DFT results

formula; symmetry; case; method; remark; result
t-phase HfO2 (space group P42/nmc) with 6.25 cation% Al and 6.25 cation% Ta; -; 0 GPa, Hf28Al2Ta2O64 quasirandom supercell, single configuration; LDA; "the same calculation in r2SCAN+rVV10 missed its lab check; the tetragonal cell is distorted, and is tetragonal only on average"; "one third of the trace of the static dielectric tensor at fixed strain 28.7; lowest principal static κ at fixed strain 17.4; intermediate principal component of the static permittivity tensor (clamped) 29.7; maximum principal value of the clamped static dielectric tensor (constant strain) 38.9"
zinc-blende AlAs; F-43m; interstitial Co; r²SCAN; a lower state may be missing; "number of unpaired electrons in the +1 charge state 2; number of unpaired electrons in the -1 charge state 0.0; local magnetic moment on the Co atom in charge state +1, within its PAW sphere 1.81 Bohr magnetons"
gaseous Ca(OH)2; -; name: dihydroxocalcium; ωB97M-V//ωB97X-D3(BJ); -; ΔE_relax (cation, neutral geometry → cation geometry) -0.88 eV
a-SiO2 with a surface OH coverage of 4.1 per nm²; -; "reaction O-H* + Ru(EtCp)2 → O-Ru(EtCp)* + EtCpH (Ru(EtCp)2 = bis(ethylcyclopentadienyl)ruthenium) at a full inhibitor layer of acetic acid (bound by AcOH + OH* → C2H3O2* + H2O; 3.4 per nm²), in-plane cell area 1.45 nm²"; ωB97M-V//r²SCAN+rVV10; "not checked against measurements; one patch of a glass that a learned potential made; the slab has a lower form"; "apparent barrier (transition state vs. separated reactants) 2.42 eV; activation energy E_a referenced to the adsorbed state 3.34 eV; ΔE_r for forming the adsorbed products from the non-interacting reactants 1.54 eV; reaction energy between isolated reactants and isolated products 1.95 eV"
MoCl4(g) + 2 CH3CH(CH3)OH(g) → Mo(s) + 2 CH3C(CH3)O(g) + 4 HCl(g); -; -; ωB97M-V with measured sublimation enthalpies; this method missed its lab check; enthalpy change of the reaction at 298 K 0.64 eV
gas-phase dissociation TiMe → Ti + CH3; -; -; r²SCAN-D4//ωB97X-D3(BJ); "not checked against measurements; a ground state's spin is unsure"; bond strength (BDE, 0 K) 2.78 eV
aqueous cleavage of the In-O bond of In(OH)2(H2O)-OSn(OH)3 (a cluster model of an oxide of In, Ga, Zn or Sn, such as IGZO or ITO) by acid hydrolysis with H3O⁺; -; with 3 extra water molecules treated explicitly, 1 mol L⁻¹ etchant, via hydrolysis; PBE0-D3(BJ)/SMD//B3LYP-D4; "this method missed its lab check; the metal has fewer neighbors than in many solids, so may react far more easily than its film; the metal may hold too few waters; ωB97M-V's barriers on metals are below measured ones; forms with a further bridge, which can be much lower, were left out"; "largest free energy barrier at 25 °C measured from the reactants or any preceding minimum 45.2 kJ/mol; common logarithm of the transition-state theory (TST) rate per bond per second in 1 molar etchant at 25 °C 4.9"
an adlayer of NO on Si-terminated Mo3Si(110); -; 1.35 nm² cell; RPBE//rev-vdW-DF2; "not checked against measurements; at best metastable in rev-vdW-DF2; a forced packing, past saturation; lies above a mixture of thinner and denser layers in rev-vdW-DF2; a structure isn't fully relaxed"; average E_ads at 14.8 adsorbates/nm², negative for exothermic adsorption -0.75 eV